First-principles data

compound & space group & case & experiment & theory & result \\
\hline
Cs$_2$MgPbSe$_4$ & I-42m, No. 121 & - & - & PBEsol+D3 & theoretical smallest valence-to-conduction band gap at the same k-point 1.035 eV \\
zinc-blende BeSe & F-43m & +1% biaxial strain in the (001) plane & unstrained BeSe (zincblende, F-43m): smallest direct gap = 5.5 eV (direct gap at zone centre) & WC & theoretical smallest valence-to-conduction band gap at the same k-point 3.921 eV \\
Lu$_4$Se$_5$S & P-1, No. 2 & lattice parameters set to Y$_4$Se$_5$S values & - & TPSSh & theoretical smallest valence-to-conduction band gap at the same k-point 2.311 eV \\
LiCd$_2$GaS$_4$ & I-42m, No. 121 & +1.5% isotropic strain within the (001) plane & - & HSE06 & theoretical smallest valence-to-conduction band gap at the same k-point 3.067 eV; strain energy per atom 1.518 meV per atom; mean in-plane stress σ$_∥$ (positive = tensile) 0.702 GPa \\
NaAgF$_2$ & P2$_1$/m, No. 11 & +1% [100] uniaxial strain & - & HSE06 & theoretical smallest valence-to-conduction band gap at the same k-point 3.197 eV \\
InPS$_3$ & Cmc2$_1$, No. 36 & - & - & HSE06+D3(BJ) & theoretical smallest valence-to-conduction band gap at the same k-point 1.561 eV; reciprocal of the direction-averaged inverse hole effective mass 0.554 m0 \\
Ca$_2$AuP & Fm-3m, No. 225 & - & - & r2SCAN+D3(BJ) & theoretical smallest valence-to-conduction band gap at the same k-point 0.745 eV \\
BaGeF$_4$ & Amm2, No. 38 & - & - & HSE06 & theoretical smallest valence-to-conduction band gap at the same k-point 6.038 eV \\